DFT results

rev-vdW-DF2 run on unmodified molybdenum (110), ordered monolayer of the phosphonic acid C10H6F17O3P (R-PO(OH)2 → RPO3H* + ½ H2, R = 1H,1H,2H,2H-perfluorodecyl), packing density 3.58 molecules/nm², 1 per supercell finished: number of gauche bonds in the tails = 0 per cell, mean number of bonds to the surface = 3 per molecule, mean bond length from the molecule's O to the surface's Mo = 2.24 Å
rev-vdW-DF2 run on unmodified copper (111), ordered monolayer of the thiol C4H10S (R-SH → RS* + ½ H2, R = butyl), packing density 5.21 molecules/nm², 2 per supercell (remark: without the metal adatoms that real thiolates bind) finished: number of gauche bonds in the tails = 0 per cell, mean number of bonds to the surface = 3 per molecule, mean bond length from the molecule's S to the surface's Cu = 2.41 Å